{"compound": "monoclinic ZrTaN3", "space_group": "C2/m, No. 12", "method": "r2SCAN meta-GGA", "ΔHf [eV atom⁻¹]": -1.35}